RbAgPtF6 (space group P312) | DFT-PBEsol (remark: without LO-TO splitting) | highest optical phonon frequency at Γ 567 cm^-1